Calculated properties

1. MnFePt6 (P4/mmm): GGA-PBEsol density of states within about 0.2 eV of the Fermi level 0.820 states/eV per atom, spin polarisation near the Fermi level 3.84 %, largest spin moment on one atom 3.830 μB
2. InAlHf2O6 (P4/mmm): SCAN density of states within about 0.2 eV of the Fermi level 0.044 states/eV per atom
3. Li2AgBi (F-43m), uniaxially strained by +1% along [001]: GGA-PBEsol density of states within about 0.2 eV of the Fermi level 0.069 states/eV per atom, energy relative to the unstrained cell 0.049 meV/atom, uniaxial stress, positive in tension 0.105 GPa
4. Ag2H2PCl (Amm2): PBE+D3 density of states within about 0.2 eV of the Fermi level 0.068 states/eV per atom
5. MnP-type NiSi, (100) in-plane biaxial strain of -0.5%: GGA-PBEsol density of states within about 0.2 eV of the Fermi level 0.287 states/eV per atom
6. Te (Pmma): PBE+D3(BJ) (remark: doubtful) density of states within about 0.2 eV of the Fermi level 0.530 states/eV per atom, mean Fermi velocity 12.28 10⁵ m/s, energy relative to the C2/m structure 0.99 meV/atom
7. ReSTe (P-6m2), under 2 GPa pressure: LDA density of states within about 0.2 eV of the Fermi level 0.849 states/eV per atom
8. RuPtNi2Ge4 (Pm), +1.5% biaxial strain in (010), no Poisson relaxation: LDA density of states within about 0.2 eV of the Fermi level 0.347 states/eV per atom, mean in-plane stress, positive in tension 5.846 GPa
9. Ba2TiRuO6 (P4/mmm), on the lattice of Sr2TiRuO6: GGA-PBEsol density of states within about 0.2 eV of the Fermi level 0.368 states/eV per atom
10. SiC (Pm), at the lattice parameters of GeC: GGA-PBE density of states within about 0.2 eV of the Fermi level 0.240 states/eV per atom
11. RuCoAl2 (P21), (100) in-plane biaxial strain of -1.5%: LDA density of states within about 0.2 eV of the Fermi level 0.757 states/eV per atom, energy relative to the unstrained cell 6.246 meV/atom, mean in-plane stress, positive in tension -5.380 GPa
12. AgCuCoSn (F-43m): LDA density of states within about 0.2 eV of the Fermi level 0.711 states/eV per atom, mean Fermi velocity 4.652 10⁵ m/s, largest spin moment on one atom 0.000 μB
13. CuAl (Pm-3m): GGA-PBE density of states within about 0.2 eV of the Fermi level 0.354 states/eV per atom, mean Fermi velocity 8.227 10⁵ m/s
14. ZrVMnOs (F-43m): GGA-PBE (remark: doubtful) density of states within about 0.2 eV of the Fermi level 0.305 states/eV per atom
15. TiSnS2Se2 (C2/m), uniaxially strained by +1% along [010]: LDA density of states within about 0.2 eV of the Fermi level 0.310 states/eV per atom
16. MoCrB8 (C2/m): AM05 density of states within about 0.2 eV of the Fermi level 0.100 states/eV per atom
17. TiGePTe2, free-standing 2D crystal, ε_biax = -1% in plane: GGA-PBEsol density of states within about 0.2 eV of the Fermi level 0.482 states/eV per atom, energy relative to the unstrained cell 1.876 meV/atom, mean in-plane stress, positive in tension -1.108 N/m
18. CaTl2Si2 (P4mm), (110) in-plane biaxial strain of -0.5%: revPBE+D3(BJ) (remark: doubtful) density of states within about 0.2 eV of the Fermi level 0.251 states/eV per atom
19. Rh2CdSn (Fm-3m), at the lattice parameters of Rh2CuSn: GGA-PBE density of states within about 0.2 eV of the Fermi level 0.542 states/eV per atom, mean Fermi velocity 3.984 10⁵ m/s
20. BeCdNF (P3m1), under 5 GPa pressure: LDA density of states within about 0.2 eV of the Fermi level 0.209 states/eV per atom, mean Fermi velocity 1.879 10⁵ m/s
21. PdAuSn8 (C222), (100) in-plane biaxial strain of -3%: WC (remark: doubtful) density of states within about 0.2 eV of the Fermi level 0.409 states/eV per atom
22. Sc2In (P63/mmc), at the lattice parameters of Y2In: r²SCAN density of states within about 0.2 eV of the Fermi level 1.346 states/eV per atom
23. SrZn2N2 (P2/m): GGA-PBEsol density of states within about 0.2 eV of the Fermi level 0.209 states/eV per atom
24. Nb6CoCu (Pm-3), -1.6% uniaxial strain along [001]: GGA-PBEsol density of states within about 0.2 eV of the Fermi level 0.951 states/eV per atom, energy relative to the unstrained cell 4.585 meV/atom, uniaxial stress, positive in tension -5.656 GPa
25. NbC (P63/mmc): LDA density of states within about 0.2 eV of the Fermi level 0.486 states/eV per atom, mean Fermi velocity 4.264 10⁵ m/s
26. TiZr2TaSi4 (Pmm2): GGA-PBE density of states within about 0.2 eV of the Fermi level 0.570 states/eV per atom
27. Co2NiSn (F-43m): r²SCAN density of states within about 0.2 eV of the Fermi level 1.325 states/eV per atom, mean Fermi velocity 2.121 10⁵ m/s, spin polarisation near the Fermi level -74.51 %, largest spin moment on one atom 1.837 μB
28. TaAs (P-6m2): LDA (VWN) density of states within about 0.2 eV of the Fermi level 0.146 states/eV per atom
29. petříčekite (CuSe2): WC density of states within about 0.2 eV of the Fermi level 0.485 states/eV per atom
30. TiGe (Fm-3m): RPBE density of states within about 0.2 eV of the Fermi level 0.328 states/eV per atom, mean Fermi velocity 3.463 10⁵ m/s
31. InAl2As2Bi (P3m1), at the lattice parameters of InAl2As2Sb: r2SCAN+SOC density of states within about 0.2 eV of the Fermi level 0.134 states/eV per atom
32. MoFeB8 (C2/m), [010] axis strained by -2.25%, remaining dimensions unchanged: GGA-PBE density of states within about 0.2 eV of the Fermi level 0.120 states/eV per atom, energy relative to the unstrained cell 6.618 meV/atom, uniaxial stress, positive in tension -11.76 GPa